[r2SCAN+rVV10] a-SiO2 with 4.1 F/nm², (dimethylamino)trimethylsilane adsorbed, 1.45 nm² supercell (remark: one patch of a glass that a learned potential made; the slab has a lower form): shortest distance from the molecule's H to the surface's O = 2.51 Å, q_Bader of the adsorbed molecule = 0.04 e